* Sc3Sb2Te in C2/m: PBEsol (remark: doubtful: it relaxed to a cell whose proportions differ from the given one's by over 8%; without LO-TO splitting) top optical phonon 226 cm-1
* Ag2SiTe3 in Cmc21: PBEsol (remark: without LO-TO splitting) top optical phonon 360 cm-1
* Ni7Pd5 in C2/m: MEAM (force field) (remark: without LO-TO splitting) top optical phonon 252 cm-1
* Cu2LaSrSb2 in P-3m1: MACE-MPA-0 (machine-learned potential) (remark: without LO-TO splitting) top optical phonon 169 cm-1
* RhCo3Pt in R3m: PBEsol (remark: without LO-TO splitting) top optical phonon 278 cm-1
* Ti6CoCu5 in C2/m: MACE-MPA-0 (machine-learned potential) (remark: doubtful: it relaxed to a cell whose proportions differ from the given one's by over 8%; without LO-TO splitting) top optical phonon 244 cm-1
* Pt5Al in Cmmm: MEAM (force field) (remark: without LO-TO splitting) top optical phonon 333 cm-1
* Zr2InAl in P4/mmm: PET-OMAD-S (machine-learned potential) (remark: without LO-TO splitting) top optical phonon 320 cm-1
* Cr2Al3 in P4132: PBEsol (remark: without LO-TO splitting) top optical phonon 381 cm-1
* Ni7Co2Fe3 in C2: MEAM (force field) (remark: without LO-TO splitting) top optical phonon 309 cm-1
* In3Zr5 in Fmmm: PBEsol (remark: without LO-TO splitting) top optical phonon 188 cm-1
* Rh3La2Ge in P63/mmc: PBEsol (remark: without LO-TO splitting) top optical phonon 230 cm-1
* Ni4Co3Fe2 in C2/m: PBEsol (remark: without LO-TO splitting) top optical phonon 290 cm-1
* Hg2CuBS4 in I-4: PBEsol (remark: without LO-TO splitting) top optical phonon 615 cm-1
* Zn2NiCo in Fm-3m: PBEsol (remark: without LO-TO splitting) top optical phonon 264 cm-1
* Ru4VGe3 in I4/mmm: PET-OMat-S (machine-learned potential) (remark: without LO-TO splitting) top optical phonon 304 cm-1